First-principles data

PrLuSe3 (Cmcm) / r2SCAN+rVV10 (remark: 4f levels left out) / band-gap shift per unit pressure -40.6 meV/GPa / calculated ∂E_g/∂(ln V) 2.93 eV / calculated a_V (lowest direct gap) 2.01 eV / K 72.0 GPa